1. monoclinic tantalum niobium carbide Ta5Nb3C4 (space group Cm), neutral Nb vacancy (V_Nb) (site 1 of 3), 36-atom cell, chemical potentials of the pure elements: DFT-HSE06 (remark: doubtful: it includes the strain energy of another functional's geometry) defect formation energy 5.54 eV